Simulation summary

Formula  Case  Method  Remark  Flat-lying to heaped or upright conversion energy [eV]
Re_3 cluster on the clean m-HfO₂(1̄11) surface  not reacted with the substrate  rev-vdW-DF2  the same calculation in r2SCAN+rVV10 missed its lab check; rests on an intact structure that is metastable against reacting with the surface; the flat form isn't level  0.26
a 3-atom Sn cluster on monolayer WS2  unreacted with the surface  r2SCAN+rVV10  this method missed its lab check  0.32